Calculated properties

formula; symmetry; system; method; result
Mg2Ge3O8; C2/m; temperature: 300; HSE06; "largest eigenvalue of the κl tensor at room temperature (HSE06 + BTE) 24.04 W/m-K; HSE06-BTE average κ_lat at room temperature with no isotope scattering 19.14 W/m-K; HSE06-BTE ratio of four-phonon to total scattering for heat-conducting modes at room temperature 2.7 %; Λ50 at room temperature (phonon BTE, HSE06) 84.1 nm; κph(300 K) along a from HSE06 Boltzmann transport calculations 14.30 W/m-K; phononic thermal conductivity κph parallel to the crystallographic b axis at room temperature from the BTE at the HSE06 level 18.08 W/m-K"
MgCd4O5; P3m1; -; HSE06; largest eigenvalue of the κl tensor at room temperature (HSE06 + BTE) 13.37 W/m-K
orthorhombic MgSiN2; Pna21; -; HSE06; "largest eigenvalue of the κl tensor at room temperature (HSE06 + BTE) 61.01 W/m-K; HSE06 isotope effect P = κ_pure/κ_nat − 1 on the lattice thermal conductivity at room temperature 4.69 %"
CuHg2BSe4; I-4; temperature: 300; HSE06; "largest eigenvalue of the κl tensor at room temperature (HSE06 + BTE) 0.87 W/m-K; HSE06-BTE average κ_lat at room temperature with no isotope scattering 0.86 W/m-K; HSE06-BTE ratio of four-phonon to total scattering for heat-conducting modes at room temperature 26.0 %; Λ50 at room temperature (phonon BTE, HSE06) 37.8 nm; κph(300 K) along a from HSE06 Boltzmann transport calculations 0.87 W/m-K; phononic thermal conductivity κph parallel to the crystallographic b axis at room temperature from the BTE at the HSE06 level 0.87 W/m-K"
SrGe2O5; Cmce; temperature: 300; HSE06; "largest eigenvalue of the κl tensor at room temperature (HSE06 + BTE) 3.51 W/m-K; HSE06-BTE average κ_lat at room temperature with no isotope scattering 2.24 W/m-K; HSE06-BTE ratio of four-phonon to total scattering for heat-conducting modes at room temperature 18.5 %; Λ50 at room temperature (phonon BTE, HSE06) 3.1 nm; κph(300 K) along a from HSE06 Boltzmann transport calculations 3.51 W/m-K; phononic thermal conductivity κph parallel to the crystallographic b axis at room temperature from the BTE at the HSE06 level 1.92 W/m-K"
BaZnAsF; P4/nmm; -; HSE06; largest eigenvalue of the κl tensor at room temperature (HSE06 + BTE) 4.19 W/m-K
BaNb2O6 (barium metaniobate); Pbam; -; HSE06; largest eigenvalue of the κl tensor at room temperature (HSE06 + BTE) 6.33 W/m-K
CdZn7O8; P3m1; -; HSE06; largest eigenvalue of the κl tensor at room temperature (HSE06 + BTE) 20.08 W/m-K
CdAu2O4; I4_1/amd; -; HSE06; largest eigenvalue of the κl tensor at room temperature (HSE06 + BTE) 19.54 W/m-K
InAlN2; Pna2_1; -; HSE06; "largest eigenvalue of the κl tensor at room temperature (HSE06 + BTE) 56.39 W/m-K; HSE06 isotope effect P = κ_pure/κ_nat − 1 on the lattice thermal conductivity at room temperature 0.5 %"
GaAlAsP; R3m; temperature: 300; HSE06; "largest eigenvalue of the κl tensor at room temperature (HSE06 + BTE) 52.29 W/m-K; HSE06-BTE average κ_lat at room temperature with no isotope scattering 49.15 W/m-K; HSE06-BTE ratio of four-phonon to total scattering for heat-conducting modes at room temperature 8.7 %; Λ50 at room temperature (phonon BTE, HSE06) 194.6 nm; κph(300 K) along a from HSE06 Boltzmann transport calculations 52.29 W/m-K; phononic thermal conductivity κph parallel to the crystallographic b axis at room temperature from the BTE at the HSE06 level 52.29 W/m-K"
MgZn3O4; Pmn2_1; temperature: 300; HSE06; "largest eigenvalue of the κl tensor at room temperature (HSE06 + BTE) 34.35 W/m-K; HSE06-BTE average κ_lat at room temperature with no isotope scattering 34.16 W/m-K; HSE06-BTE ratio of four-phonon to total scattering for heat-conducting modes at room temperature 6.8 %; Λ50 at room temperature (phonon BTE, HSE06) 194.7 nm; κph(300 K) along a from HSE06 Boltzmann transport calculations 31.52 W/m-K; phononic thermal conductivity κph parallel to the crystallographic b axis at room temperature from the BTE at the HSE06 level 30.34 W/m-K"